DFT results

According to optB88-vdW, neutral V_Pt in RuPtNi2Al4 (space group P4mm, no. 99) (relative to the pure elements, supercell of 32 atoms) (remark: doubtful: it includes the strain energy of another functional's geometry) has an E_form of 1.42 eV.
At the HSE06 hybrid DFT level, Au2Cu2Sn(100) surface (space group P4/mbm, no. 127) (film thickness 13.8 Å) (remark: doubtful: it includes the strain energy of another functional's geometry) shows a surface energy of 0.90 J m-2.
At the r2SCAN meta-GGA level, InAl3P4 (space group P-4m2, no. 115) shows an a of 3.945 Å and a lattice parameter c of 11.17 Å.
According to DFT (PBEsol), neutral As_Cr in CrAsTe (space group P2_13, no. 198) (24-atom host supercell) has a total spin magnetic moment of the cell of 20.96 Bohr magnetons and a largest single-site spin moment (m_max) of 2.897 Bohr magnetons.
At the DFT (PBEsol) level, Au substituting for Pd in V6PdSb (space group Pm-3) (1 in 4) shows an a of 4.826 Å, an avg. dopant–NN distance (12 neighbors) of 2.707 Å and a relative change in mean atomic volume of 0.390 %.
According to r2SCAN meta-GGA, GeSiO4(010) surface (space group Pc, no. 7) (film thickness 21.2 Å) has an ionisation energy of 8.33 eV.
At the SevenNet-0 (machine-learned potential) level, In2MnZr2S6(010) surface (space group C2/m, no. 12) (film thickness 5.4 Å) (remark: not the ground state) shows a surface energy of 0.84 J m-2.
At the r2SCAN meta-GGA level, CaAlF6(001) surface (space group Fm-3m, no. 225) (film thickness 12.1 Å) shows an electronic density of states near the Fermi level (within about 0.2 eV) of 1.537 states/eV per atom.
According to r2SCAN meta-GGA, Bi_Te in YAsTe (space group Pnma, no. 62) (1/8 substitution) (remark: doubtful: the cells may differ in a second way, such as a distortion that only some of them made, so their differences needn't come from the stated change) has an a of 18.16 Å, a lattice constant b of 4.121 Å, a lattice parameter c of 4.120 Å, an avg. dopant–NN distance (5 neighbors) of 3.201 Å and a relative change in mean atomic volume of 0.037 %.
According to HSE06 hybrid DFT, Mg3Bi2(0001) surface (space group R-3c, no. 167) (film thickness 17.2 Å) has an ionisation energy of 5.34 eV.
According to r2SCAN+SOC, ZrPtAl (space group P-62c) (remark: doubtful: the average over energy may be far from the value at the Fermi level itself, and can even change the other way) has an electronic density of states near the Fermi level (within about 0.4 eV) of 0.403 states/eV per atom.
According to BEEF-vdW, a two-dimensional (2D) nanosheet of Mo3Re2S10 (space group Cm, no. 8) (1L nanosheet) (remark: doubtful: it includes the strain energy of another functional's geometry) has an enthalpy of formation of -0.61 eV/atom.
At the HSE06 hybrid DFT level, Sc4PdIn3(110) surface (space group P4/mmm, no. 123) (film thickness 11.6 Å) (remark: doubtful: it includes the strain energy of another functional's geometry) shows a surface energy of 1.09 J m-2.
According to rVV10, a two-dimensional (2D) nanosheet of HfZrS2Se2 (space group Cm, no. 8) (3L) (remark: doubtful) has an electron band mass of 0.49 m₀.
At the WC level, BaPdP(100) surface (space group I4_1md, no. 109) (film thickness 8.7 Å) shows an electronic density of states near the Fermi level (within about 0.2 eV) of 0.719 states/eV per atom.
According to HSE06 hybrid DFT, Be6NiZn(11-20) surface (space group R-3m, no. 166) (film thickness 5.5 Å) has a vacuum work function of 5.04 eV.